Computed values

We ran PET-OMat-S (machine-learned potential) on TaTi3C4 (P-43m) and found that its volume is 13.5 Å³/atom. We ran GGA-PBE on MnNiP (Pnma) and found that its net moment is 0.73 μB/atom. When InScAsI (P-6m2) (under an applied pressure of 2 GPa) is calculated with rev-vdW-DF2, the lattice constant a is 3.918 Å, the lattice constant c is 17.54 Å, the density is 5.152 g/cm³, the mean distance to the nearest neighbour is 2.734 Å, the shortest distance from I to its first shell of neighbours is 3.019 Å and the longest distance from I to its first shell of neighbours is 3.019 Å. When VB (Fm-3m) is calculated with GGA-PBE, the bulk modulus is 233 GPa.